LDA gives Ag at the Sb position (Ag_Sb) in famatinite Cu3S4Sb (substituted fraction x = 1/4) (remark: doubtful: it includes the strain energy of another functional's geometry) a ΔE_sub of 1.08 eV. rMS-RPBEl predicts that Sn at the In position (Sn_In) (site 1 of 4) in In5Rh (No. 51) (substituted fraction x = 1/20) (remark: doubtful: it includes the strain energy of another functional's geometry) has a ΔE_sub of 0.03 eV. MACE-MPA-0 (machine-learned potential) gives Ru at the Rh position (Ru_Rh) in KRhTe2 (No. 164) (substituted fraction x = 1/9) a ΔE_sub of 0.79 eV. PBEsol predicts that Zn at the Cu position (Zn_Cu) in AsCu2NiS4 (No. 121) (substituted fraction x = 1/8) has a ΔE_sub of -0.54 eV. HSE06 gives In at the Al position (In_Al) (site 1 of 7) in Al7AsGaN7 (No. 6) (substituted fraction x = 1/14) a ΔE_sub of 2.86 eV. r2SCAN predicts that Ni substituting for Mn in theta-MnN (I4/mmm) (1 in 16) has a ΔE_sub of 1.70 eV. PET-OMat-S (machine-learned potential) predicts that Sn substituting for Al in La4AgZn2Al (R-3m) (1 in 4) has a ΔE_sub of -0.75 eV. LDA gives S at the Se position (S_Se) in CdSe (No. 225) (substituted fraction x = 1/27) (remark: doubtful: it includes the strain energy of another functional's geometry) a ΔE_sub of -0.24 eV. r2SCAN gives Ti substituting for Ta in MgTaNi2 (P4/mmm) (1 in 8) a ΔE_sub of -0.61 eV. LDA predicts that Si at the Ge position (Si_Ge) (site 1 of 3) in AlGe4La2Ni3 (No. 21) (substituted fraction x = 1/12) (remark: doubtful: it includes the strain energy of another functional's geometry) has a ΔE_sub of -0.31 eV. rVV10 predicts that W at the Sn position (W_Sn) (5-fold site) in S3SeSnZr (No. 1) (substituted fraction x = 1/4) has a ΔE_sub of -0.37 eV. r2SCAN gives Pb at the Hf position (Pb_Hf) in HfN6Nb3V2 (No. 156) (substituted fraction x = 1/4) (remark: doubtful) a ΔE_sub of 6.87 eV. r2SCAN gives Ga at the Si position (Ga_Si) (next to 10 Ni) in CoGe2Ni7Si2 (No. 6) (substituted fraction x = 1/4) a ΔE_sub of 0.50 eV. r2SCAN+SOC predicts that Sr at the Ba position (Sr_Ba) in AuBaGe2Pd (No. 67) (substituted fraction x = 1/6) (remark: doubtful: it includes the strain energy of another functional's geometry) has a ΔE_sub of -0.07 eV. r2SCAN gives Zr substituting for Sc in Lu2ScAlO6 (R3) (1 in 4) a ΔE_sub of 1.80 eV. vdW-DF-C09 gives Tl at the In position (Tl_In) (next to 4 In and 2 Se) in In2Se (No. 12) (substituted fraction x = 1/16) (remark: doubtful: it includes the strain energy of another functional's geometry) a ΔE_sub of -0.04 eV.